First-principles data

PdV5 (P4/mmm, #123), (001)-plane biaxial strain: +0.8% by r2SCAN meta-GGA => lattice strain Δd/d_0 of the (001) planes -0.772 %
chalcopyrite AlCuTe2, (001)-plane biaxial strain: -3% by HSE06 hybrid DFT => lattice strain Δd/d_0 of the (001) planes 3.108 %
MgC2 (P4_2/mnm, #136), (001)-plane biaxial strain: +1.6% by HSE06 hybrid DFT => lattice strain Δd/d_0 of the (001) planes -1.105 %
scheelite-type MoBaO4, (001)-plane biaxial strain: +1.5% by HSE06 hybrid DFT => lattice strain Δd/d_0 of the (001) planes -1.473 %
Pd3CuSr2P4 (P-4m2, #115), (001)-plane biaxial strain: -1.5% by r2SCAN meta-GGA => lattice strain Δd/d_0 of the (001) planes 1.504 %
Fe4V3 (I4/mmm, #139), (001)-plane biaxial strain: -1% by DFT (PBEsol) (remark: doubtful) => lattice strain Δd/d_0 of the (001) planes 0.880 %
D022 NbPd3 (I4/mmm), -2.4% biaxial strain in the (001) plane by r2SCAN meta-GGA => lattice strain Δd/d_0 of the (001) planes 2.608 %
InRh2Mn (P4/mmm, #123), (001)-plane biaxial strain: -1% by r2SCAN meta-GGA => lattice strain Δd/d_0 of the (001) planes 1.065 %